K2PtBr4 (P4/mmm) by r2SCAN+rVV10 → average Bader volume per K atom 21.1 Å3, average Bader volume per Pt atom 25.8 Å3, average Bader volume per Br atom 36.5 Å3
orthorhombic Sr2TaN3 (Cmcm) by r²SCAN → average Bader volume per Sr atom 17.6 Å3, average Bader volume per Ta atom 11.1 Å3, average Bader volume per N atom 16.9 Å3
hexagonal Cu2TiIn (P6_3/mmc) by r²SCAN → average Bader volume per Cu atom 15.4 Å3, average Bader volume per Ti atom 11.5 Å3, average Bader volume per In atom 19.4 Å3
rhombohedral KLu(SO4)2 (R-3) by r²SCAN → average Bader volume per K atom 20.4 Å3, average Bader volume per Lu atom 12.0 Å3, average Bader volume per S atom 3.5 Å3, average Bader volume per O atom 16.3 Å3
tetragonal Nb2Ge (I4/mmm) by r²SCAN → average Bader volume per Nb atom 15.8 Å3, average Bader volume per Ge atom 20.0 Å3
orthorhombic Li4AgGe (Cmcm) by r²SCAN → average Bader volume per Li atom 3.8 Å3, average Bader volume per Ag atom 35.5 Å3, average Bader volume per Ge atom 39.1 Å3
tetragonal Ag2GaAlO4 (I-4) by r²SCAN → average Bader volume per Ag atom 18.7 Å3, average Bader volume per Ga atom 8.3 Å3, average Bader volume per Al atom 3.5 Å3, average Bader volume per O atom 13.8 Å3
orthorhombic Ca3O2(SO4) (Cmc2_1) by r²SCAN → average Bader volume per Ca atom 13.2 Å3, average Bader volume per S atom 3.6 Å3, average Bader volume per O atom 17.1 Å3
monoclinic K2CN4O5 (P2_1/c) by r²SCAN → average Bader volume per K atom 19.7 Å3, average Bader volume per C atom 4.5 Å3, average Bader volume per N atom 10.3 Å3, average Bader volume per O atom 15.9 Å3
monoclinic BaRh2Si2 (P2_1/c) by r²SCAN → average Bader volume per Ba atom 25.6 Å3, average Bader volume per Rh atom 22.6 Å3, average Bader volume per Si atom 15.8 Å3
tetragonal SrMg2AuGa (I4mm) by r²SCAN → average Bader volume per Sr atom 20.5 Å3, average Bader volume per Mg atom 8.6 Å3, average Bader volume per Au atom 42.8 Å3, average Bader volume per Ga atom 38.9 Å3
orthorhombic UGeH (Cmcm) by r²SCAN → average Bader volume per U atom 20.8 Å3, average Bader volume per Ge atom 21.4 Å3, average Bader volume per H atom 6.1 Å3
triclinic C14H16CdN10O8 (P-1) by r2SCAN+rVV10 → average Bader volume per Cd atom 15.7 Å3, average Bader volume per C atom 8.6 Å3, average Bader volume per O atom 18.1 Å3, average Bader volume per N atom 13.2 Å3, average Bader volume per H atom 3.3 Å3
orthorhombic CuFeAlO4 (C222_1) by r2SCAN+U → average Bader volume per Cu atom 8.6 Å3, average Bader volume per Fe atom 7.3 Å3, average Bader volume per Al atom 3.7 Å3, average Bader volume per O atom 12.7 Å3
tetragonal YAu8 (I4/mmm) by r²SCAN → average Bader volume per Y atom 13.1 Å3, average Bader volume per Au atom 19.2 Å3
triclinic Hf7ZrO16 (P1) by r²SCAN → average Bader volume per Hf atom 9.8 Å3, average Bader volume per Zr atom 9.9 Å3, average Bader volume per O atom 11.9 Å3
orthorhombic Cu4Te5Se (Pmmn) by r²SCAN → average Bader volume per Cu atom 14.3 Å3, average Bader volume per Te atom 31.3 Å3, average Bader volume per Se atom 25.9 Å3
trigonal CaAgAlF6 (P-31c) by r²SCAN → average Bader volume per Ag atom 20.6 Å3, average Bader volume per Ca atom 12.4 Å3, average Bader volume per Al atom 3.0 Å3, average Bader volume per F atom 14.8 Å3
trigonal Ca2Tl2N (P-3m1) by r²SCAN → average Bader volume per Ca atom 14.3 Å3, average Bader volume per Tl atom 34.5 Å3, average Bader volume per N atom 20.5 Å3
hexagonal ScZrTi (P-6m2) by r²SCAN → average Bader volume per Sc atom 14.5 Å3, average Bader volume per Zr atom 23.4 Å3, average Bader volume per Ti atom 26.4 Å3
monoclinic Cd3AsI2Cl (Pm) by r2SCAN+rVV10 → average Bader volume per Cd atom 23.3 Å3, average Bader volume per As atom 31.4 Å3, average Bader volume per I atom 47.2 Å3, average Bader volume per Cl atom 33.5 Å3
orthorhombic Y2Au8Ga (Immm) by r²SCAN → average Bader volume per Y atom 13.9 Å3, average Bader volume per Au atom 21.9 Å3, average Bader volume per Ga atom 12.8 Å3
Pt6ZnSn (P4/mmm) by r²SCAN → average Bader volume per Pt atom 16.8 Å3, average Bader volume per Zn atom 9.8 Å3, average Bader volume per Sn atom 13.3 Å3
MgCo2Ga3 (Cmcm) by r²SCAN → average Bader volume per Mg atom 7.0 Å3, average Bader volume per Co atom 16.7 Å3, average Bader volume per Ga atom 17.1 Å3
tetragonal TiCo4Ga5 (P4/mmm) by r²SCAN → average Bader volume per Ti atom 11.9 Å3, average Bader volume per Co atom 12.0 Å3, average Bader volume per Ga atom 12.8 Å3
TlNpO4 (C2/c) by r²SCAN → average Bader volume per Tl atom 28.1 Å3, average Bader volume per Np atom 13.7 Å3, average Bader volume per O atom 15.1 Å3
C2H7N7O3 (Fdd2) by r2SCAN+rVV10 → average Bader volume per C atom 7.2 Å3, average Bader volume per H atom 4.1 Å3, average Bader volume per O atom 16.3 Å3, average Bader volume per N atom 12.1 Å3
triclinic C28H24N2O4S2 (P-1) by r2SCAN+rVV10 → average Bader volume per C atom 10.9 Å3, average Bader volume per H atom 6.4 Å3, average Bader volume per O atom 18.1 Å3, average Bader volume per N atom 13.8 Å3, average Bader volume per S atom 5.7 Å3
Fe6RhPt5 (Immm) by r²SCAN → average Bader volume per Fe atom 10.1 Å3, average Bader volume per Rh atom 15.8 Å3, average Bader volume per Pt atom 17.9 Å3
rhombohedral Rb8H3Cl4F (R-3m) by r2SCAN+rVV10 → average Bader volume per Rb atom 29.7 Å3, average Bader volume per H atom 21.6 Å3, average Bader volume per Cl atom 38.3 Å3, average Bader volume per F atom 20.9 Å3
Tl2UGeS4 (P2/m) by r2SCAN+rVV10 → average Bader volume per Tl atom 29.4 Å3, average Bader volume per U atom 19.8 Å3, average Bader volume per Ge atom 17.2 Å3, average Bader volume per S atom 26.7 Å3
triclinic CsKSnTeSe2 (P-1) by r2SCAN+rVV10 → average Bader volume per Cs atom 40.2 Å3, average Bader volume per K atom 23.3 Å3, average Bader volume per Sn atom 23.2 Å3, average Bader volume per Te atom 49.0 Å3, average Bader volume per Se atom 46.4 Å3